First-principles data

amorphous Al₂O₃ surface bearing 7.2 OH groups per nm², reaction [C4H10O3P]* + Mo(PhEt)2 → [C4H10O3P]Mo(PhEt)* + PhEt (Mo(PhEt)2 = bis(ethylbenzene)molybdenum) at a full inhibitor layer of butylphosphonic acid (bound by BuPO3H2 + OH* → PC4H10O3* + H2O; 5.4 per nm²), 1.11 nm² cell | HSE06-D3(BJ)//r2SCAN+rVV10 (remark: not checked against measurements; crowded by its periodic images; from a constrained structure, not a true saddle; one patch of a glass that a learned potential made; the constraint may raise the top; the reference layer relaxed to a lower form; the slab has a lower form) | E_TS − E_IS, with the adsorbed state as initial state (IS) 4.10 eV
hydrogen-passivated silicon (111) surface, reaction PH3(g) + H* → PH2* + H2(g) (exchange with a surface group; the two bonds swap partners) at a surface Si atom, 1.15 nm² cell | r2SCAN+rVV10 (remark: not checked against measurements) | surface reaction barrier from the adsorbed reactant, E_act 2.06 eV | saddle-point energy relative to the separated reactants 1.95 eV | activation energy of the reverse reaction starting from the adsorbed products 2.28 eV | effective energy barrier including the desorption step (largest climb from any state to any later state) 2.06 eV
amorphous HfO₂ surface bearing 6.7 OH groups per nm², reaction C3H7O* → C3H6 + O* + H* at a full inhibitor layer of isopropanol (bound by iPrOH + OH* → C3H7O* + H2O; 5.0 per nm²), 1.19 nm² cell | ωB97M-V//r2SCAN+rVV10 (remark: r2SCAN+rVV10 missed its lab check on layers' densities and losses; a lower path may exist; one patch of a glass that a learned potential made) | energy barrier to reaction 2.24 eV
otherwise H-covered GaN(0001), reaction NH3(g) + CH3* → NH2* + CH4(g) (exchange with a surface group; the molecule's H atom bonds to the surface group's C atom, and the rest of the molecule stays on the surface) at a surface B atom next to Ga, H on three top atoms in four, a neighbouring Ga bears H, 1.05 nm² cell | RPBE//r2SCAN+rVV10 (remark: not checked against measurements) | surface reaction barrier from the adsorbed reactant, E_act 1.85 eV | saddle-point energy relative to the separated reactants 0.73 eV | activation energy of the reverse reaction starting from the adsorbed products 1.63 eV
clean TiN (100) facet, reaction Ru(dmbd)(CO)3 → Ru(dmbd)(CO)2* + CO* (Ru(dmbd)(CO)3 = tricarbonyl(2,3-dimethylbutadiene)ruthenium) at a full inhibitor layer of butanal (bound by butanal → C4H7O* + ½ H2; 5.6 per nm²), less one molecule per cell,, 1.78 nm² cell | optB88-vdW//r2SCAN+rVV10 (remark: not checked against measurements; a higher saddle may lie on the way; a spectator ligand has slipped on or left its metal; from a constrained structure, not a true saddle; its electronic state is in doubt) | E_TS − E_IS, with the adsorbed state as initial state (IS) 2.20 eV
H-terminated Si₀.₅Ge₀.₅(100)-(2×1) with one H per dimer atom, reaction Si-H* + SiH3(NiPr2) → Si-SiH3* + HNiPr2 (ligand exchange on a hydrogen-ended surface), 1.22 nm² cell | r2SCAN+rVV10 (remark: not checked against measurements; a higher saddle may lie on the way; one random arrangement of the alloy) | surface reaction barrier from the adsorbed reactant, E_act 0.90 eV | saddle-point energy relative to the separated reactants 0.45 eV | reverse activation energy from an intermediate 0.74 eV | effective energy barrier including the desorption step (largest climb from any state to any later state) 0.90 eV
β-Ga₂O₃(010), hydroxylated, terminal OH 5.8 nm⁻², bridging OH 5.8 nm⁻², reaction O-H* + Hf(NMe2)4 → O-Hf(NMe2)3* + HNMe2 (first ligand exchange), 1.37 nm² cell | HSE06-D3(BJ)//r2SCAN+rVV10 (remark: r2SCAN+rVV10 missed its lab check on barriers; a barrierless path may exist; a lower path may exist; other bonds change too) | ΔE‡ (from the start of the path) 0.14 eV | saddle-point energy relative to the separated reactants -1.62 eV | activation energy of the reverse reaction starting from the adsorbed products 0.89 eV | effective energy barrier including the desorption step (largest climb from any state to any later state) 0.86 eV
amorphous Si₃N₄ surface with 4.3 NH₂ nm⁻² and 4.3 NH nm⁻², reaction N-H* + SiH3Cl → N-SiH3* + HCl, 1.16 nm² cell | ωB97M-V//r2SCAN+rVV10 (remark: r2SCAN+rVV10 missed its lab check on barriers; its edge-sharing tetrahedra may be unusually reactive; one patch of a glass that a learned potential made; the slab has a lower form) | E_TS − E_IS, with the adsorbed state as initial state (IS) 0.70 eV | E_TS − E(separated reactants) -0.19 eV
hydroxylated α-cristobalite SiO₂(101) with 4.9 single silanols per nm², reaction O-Si(nPr)Cl2* + H2O → O-SiCl2(OH)* + C3H8 (co-reactant's ligand exchange; following O-H* + Si(nPr)Cl3 → O-Si(nPr)Cl2* + HCl; the grafted Si is bonded to one O of the surface), 1.63 nm² cell | ωB97M-V//r2SCAN+rVV10 with a CCSD(T) cluster correction (remark: r2SCAN+rVV10 missed its lab check on barriers; a higher saddle may lie on the way) | surface reaction barrier from the adsorbed reactant, E_act 2.48 eV | saddle-point energy relative to the separated reactants 1.82 eV | activation energy of the reverse reaction starting from the adsorbed products 3.02 eV
(0001) face of ruthenium with 0.25 monolayer of atomic oxygen in a (2×2) superstructure on threefold hcp sites, reaction RuCp2 → Ru(C5H5)* + C5H5* (dissociative adsorption), 1.01 nm² cell | rev-vdW-DF2//r2SCAN+rVV10 (remark: r2SCAN+rVV10 missed its lab check on barriers; a higher saddle may lie on the way; the saddle covers only part of the step) | surface reaction barrier from the adsorbed reactant, E_act 0.88 eV | saddle-point energy relative to the separated reactants 0.01 eV | barrier for the reverse reaction 0.72 eV | max(E_j − E_i) over all states i and later states j of the reaction path 0.88 eV
H-covered 4H-SiC(0001̄) with bilayer steps, apart from the reacting sites, reaction H2O(g) → OH* + H* (dissociative adsorption; OH goes to the Si atom and H to the C atom) at an atom of a step's edge and a top atom bonded to it (bare Si and bare C), 2.62 nm² cell | RPBE//r2SCAN+rVV10 (remark: r2SCAN+rVV10 missed its lab check on barriers) | surface reaction barrier from the adsorbed reactant, E_act 0.06 eV | saddle-point energy relative to the separated reactants -0.25 eV | barrier for the reverse reaction 2.86 eV
Mo(110) with its terrace covered by 3.6 F per nm², etch step *MoOF + *F → MoOF2(g) (the Mo is an adatom, and takes F from the terrace), 1.12 nm² cell | RPBE//r2SCAN+rVV10 (remark: not checked against measurements; a higher saddle may lie on the way; a lower path may exist) | kinetic barrier 0.71 eV | E_a,rev (from the adsorbed products) -0.01 eV
H-passivated Ge(100)-2×1 with each dimer atom bonded to one H, reaction Ge-H* + BCl3 → Ge-BCl2* + HCl, 1.28 nm² cell | optB88-vdW//r2SCAN+rVV10 (remark: r2SCAN+rVV10 missed its lab check on barriers) | E_TS − E_IS, with the adsorbed state as initial state (IS) 1.34 eV | E_TS − E(separated reactants) 0.95 eV
Pt(111) with its terrace covered by 0.9 O per nm², etch step *Pt + *O → PtO(g) (the Pt is an adatom, and takes O from the terrace), 1.07 nm² cell | RPBE//r2SCAN+rVV10 (remark: not checked against measurements; its electronic state is in doubt) | kinetic barrier 0.49 eV
bare tungsten(110), reaction Mo(PhEt)2 → C16H19Mo* + H* (by C-H scission; Mo(PhEt)2 = bis(ethylbenzene)molybdenum) at a full inhibitor layer of (dimethylamino)trimethylsilane (bound by SiMe3(NMe2) → SiC5H14N* + ½ H2; 2.0 per nm²), less one molecule per cell,, 1.48 nm² cell | rev-vdW-DF2//r2SCAN+rVV10 (remark: not checked against measurements) | E_TS − E_IS, with the adsorbed state as initial state (IS) 0.06 eV
hydroxylated m-ZrO₂(1̄11) slab carrying 4.5 bridging OH per nm², reaction O-H* + Ru(tmm)(CO)3 → O-Ru(CO)3(tmm·H)* (Ru(tmm)(CO)3 = tricarbonyl(trimethylenemethane)ruthenium), 1.33 nm² cell | HSE06-D3(BJ)//r2SCAN+rVV10 (remark: r2SCAN+rVV10 missed its lab check on barriers; a lower path may exist) | E_TS − E_IS, with the adsorbed state as initial state (IS) 1.07 eV | E_TS − E(separated reactants) 0.19 eV
Si(001)-(2×1):H at an in-plane strain of +1.5%, reaction Sn (second layer) + Si (top layer) → Sn (top layer) + Si (second layer) (direct exchange between the top two layers; the two bonded atoms swap places directly, with no adatom or vacancy to help), 2.44 nm² cell | HSE06-D3(BJ)//r2SCAN+rVV10 with a ωB97M-V cluster correction (remark: not checked against measurements) | ΔE‡ 3.21 eV | barrier for the reverse reaction 3.05 eV
(110)-oriented NiAl with a clean surface, etch step SF6(g) → 2 F (each on 1 Al) + SF4 (on 1 Ni), where the SF4 is held only through its F, with no bond from its S to the surface (SF6 breaking its S-F bond), 0.92 nm² cell | r2SCAN+rVV10 (remark: not checked against measurements; a structure isn't fully relaxed) | forward activation barrier starting from the adsorbed reactant 0.41 eV | transition-state energy vs. reactants at infinite separation 0.20 eV | reverse activation barrier, E_a,rev 3.60 eV | largest cumulative energy rise between any state and a later one on the reaction pathway 0.41 eV
clean InP(001)-(2×4) with surface heterodimers, reaction H2O(g) → OH* + H* (dissociative adsorption; OH goes to the In atom and H to the P atom) at the two atoms of one dimer (bare In and bare P), 2.77 nm² cell | RPBE//r2SCAN+rVV10 (remark: r2SCAN+rVV10 missed its lab check on barriers) | surface reaction barrier from the adsorbed reactant, E_act 0.87 eV | saddle-point energy relative to the separated reactants 0.66 eV | barrier for the reverse reaction 0.80 eV
amorphous SiCN:H dielectric whose H atomic fraction is 39% (represented by Si₃₆N₂₂C₂₈H₅₄), reaction Si-H + HBr → Si-Br + H2 of one molecule with one Si-H bond, at the bond with the lowest transition state found | rev-vdW-DF2 on r2SCAN+rVV10 geometries (remark: barely checked against measurements; the glass is a bond-switching model; probably about 0.2 eV too low, to judge by coupled cluster on molecules) | activation energy E_a from the lowest-energy pre-reaction state at the bond 0.66 eV
clean Ge(001)-(2×1), reaction C (second layer) + Ge (top layer) → C (top layer) + Ge (second layer) (direct exchange between the top two layers; the two bonded atoms swap places directly, with no adatom or vacancy to help), 2.56 nm² cell | rev-vdW-DF2//r2SCAN+rVV10 (remark: not checked against measurements) | ΔE‡ 1.77 eV | barrier for the reverse reaction 1.74 eV
clean Al0.5Ga0.5N(10-10), reaction NH3(g) → NH2* + H* (dissociative adsorption; NH2 goes to the Ga atom and H to the N atom) at two bonded surface atoms (bare Ga and bare N), 1.27 nm² cell | ωB97M-V//r2SCAN+rVV10 (remark: r2SCAN+rVV10 missed its lab check on barriers; one random arrangement of the alloy; the adsorbed state is at another site) | surface reaction barrier from the adsorbed reactant, E_act 1.22 eV